DFT results

Within RPBE, Ge at the Cu(111)/TaN(0001) coincidence interface with N-terminated WC-type TaN (one solute atom per 0.66 nm², matched at 4:3 surface cells, rotated by 30°, TaN strained by -0.6% and -0.6%) (remark: the same calculation in r2SCAN missed its lab check; an idealized interface, with no sites tried inside the TaN; the fracture surfaces are metastable) is found to have a Rice-Wang change in the work of separation per solute atom (negative if embrittling) (solute on the Cu fracture surface) of -0.56 eV.
Within RPBE, Si-doped Σ13 (510)[001] symmetric tilt grain boundary in fcc Cu (one solute atom per 0.98 nm²) (remark: only its sign in r2SCAN was checked against measurements) is found to have a Rice-Wang change in the work of separation per solute atom (negative if embrittling) (solute at its most stable site on either fracture surface) of 0.04 eV.